Calculated properties

Within r2SCAN+D3(BJ), a neutral O interstitial (O_i) in Br4InK2Na (P2/m, No. 10) (32-atom supercell, referenced to the pure elements) is found to have a formation energy of -0.59 eV.